crystal  symmetry  system  method  remark  result
Rb2NaCaF6  Fm-3m  -  r2SCAN  without LO-TO splitting  maximum zone-center phonon frequency (no LO-TO splitting) 409 cm^-1
CdHgSe₂  Cm  ε_biax = +1.5% in the (001) plane  Stillinger-Weber (force field)  -  strain energy E_s 3.387 meV/atom; mean in-plane stress (negative in compression) 1.278 GPa
Zr₂TiTe₆  C2/m  -  HSE06  -  electronic density of states near the Fermi level (within about 0.2 eV) 0.192 states/eV per atom
CoNi₃Ga₄Ge₄  I4̄2m  -3.6% strain along [110], no Poisson relaxation  PBEsol  -  minimum optical phonon frequency ω_min at the Γ point (imaginary modes negative) 91.26 cm^-1
FeCu₄S₄  I4̄2m  1.5 GPa  PBEsol  -  magnetic moment 0.4 μB/atom
NaGaSnS4  I-4  -  r2SCAN+SOC  -  enthalpy of formation -0.9 eV per atom
Cu₆AsN  Fm3̄m  -  PBEsol  -  CBM effective mass 0.26 m_0
Al5N3As2  Cm  -  MACE-MPA-0 (machine-learned potential)  doubtful: it relaxed to a cell whose proportions differ from the given one's by over 8%  enthalpy of formation -0.9 eV per atom
MnAl  Pm-3m  -1% biaxial strain in the (111) plane  HSE06  -  minimum optical phonon frequency ω_min at the Γ point (imaginary modes negative) 278.7 cm^-1
CaRu2GeAs  I4mm  +0.5% biaxial strain in the (100) plane  r2SCAN  -  minimum optical phonon frequency ω_min at the Γ point (imaginary modes negative) 142.5 cm^-1
NbNi3  Pmmn  -0.8% biaxial strain in the (010) plane  PET-OMat-S (machine-learned potential)  -  minimum optical phonon frequency ω_min at the Γ point (imaginary modes negative) 136.1 cm^-1
Bi2Te3-type In₂Te₃  R3̄m  -  r2SCAN+rVV10  -  electronic density of states near the Fermi level (within about 0.2 eV) 0.233 states/eV per atom
MgZn₄Se₅  R3̄m  -  PBEsol  -  volume 19 A^3/atom
TiMo₃S₆Te₂  P3m1  +3% (0001) biaxial strain, out-of-plane dimension fixed  LDA  -  electronic density of states near the Fermi level (within about 0.4 eV) 0.260 states/eV per atom; strain energy E_s 25.44 meV/atom; mean in-plane stress (negative in compression) 6.752 GPa
AgGaSn₂  P4/mmm  -  HSEsol  doubtful  average electron speed at the Fermi level 10.07 10⁵ m/s
NaLi₃Sr₂S₄  Cm  -  BEEF-vdW  -  enthalpy of formation -1.7 eV per atom